Crystal  Symmetry  experimental value  Functional  Remark  Theoretical band gap [eV]
RbCrF₄  C2/c, No. 15  -  HSE06  -  5.02
AuRhS₂  R3̄m, No. 166  -  r2SCAN  -  0.92
TiOF  Pmmn, No. 59  -  HSE06  -  2.32
BaCa3S4  P63/mmc  -  HSE06  -  3.08
Cs₂NbCl₄F₂  I4/mmm, No. 139  -  r²SCAN+rVV10  -  1.29
Cs₃AgMn₂Cl₉  P3̄m1, No. 164  -  r²SCAN+U+rVV10  -  0.00
Ga₄O₃(BO₃)₂  C2/m, No. 12  band gap 4.46 eV (powder, hydrothermal synthesis)  HSE06  -  5.32
VFe₁₁Si₄  R3̄m, No. 166  -  r2SCAN  -  0.00
TbMg₂  P6₃/mmc, No. 194  -  r2SCAN  4f levels left out  0.00
Rb₂CrAgH₆  P3̄m1, No. 164  -  HSE06  -  3.11
FrLuCuS₃  Cmcm, No. 63  -  r²SCAN+rVV10  -  0.00
YAg2BiSe4  P2/m  -  HSE06  -  0.91
Sc₂Co  I4/mmm, No. 139  -  r2SCAN  -  0.00
B₈O  P2₁/m, No. 11  -  HSE06  -  3.40
Mn₁₅O₂₈  P1̄, No. 2  -  HSE06  -  2.01
Co₃Ir₂  P2/c, No. 13  -  r2SCAN  -  0.00